Computed values

TlBa2F5 in R3m by r²SCAN+rVV10 → calculated energy gap 2.66 eV